Simulation summary

According to DFT (r2SCAN), H at the Σ11 (113)[1-10] symmetric tilt grain boundary in fcc Au (one solute atom per 0.71 nm²) (remark: this method missed its lab check) has a minimum segregation energy over all sites, relative to an interstitial site in bulk Au (negative if bound) of -0.24 eV.